At the DFT (PBEsol) level, Au3SrSi2 (space group P-1) shows a density of states within about 0.4 eV of the Fermi level of 0.374 states/eV per atom.
According to DFT (PBEsol), lead at the indium position (Pb_In) (site 1 of 2) in In3Ca2 (space group Fdd2) (1 out of 18) has a density of states within about 0.4 eV of the Fermi level of 0.465 states/eV per atom.